First-principles data

Q: What does DFT (PBEsol) give for rocksalt potassium hydride?
A: The Voigt–Reuss–Hill shear modulus is 11.14 GPa, the VRH Young's modulus is 26.71 GPa, the single-crystal elastic constant C11 is 32.13 GPa, the single-crystal elastic constant C12 is 6.15 GPa, the single-crystal elastic constant C44 is 10.05 GPa and the highest phonon frequency at q = 0 for the cell used in the calculation is 651.4 cm^-1.

Task: estimate the r2SCAN meta-GGA result for LaNi2Si2 (I4/mmm).
Answer: ρλ along the c-axis 10.78 10⁻¹⁶ Ω m²